GGA-PBEsol run on Co2Ni2Ga3Hg in Fmmm, no. 69 finished: compression modulus = 173 GPa